Computed values

* Co2NiCuAl4 [#99], Mn atom occupying a Ni lattice site, 1 in 4: DFT (PBEsol) energy of substitution 0.96 eV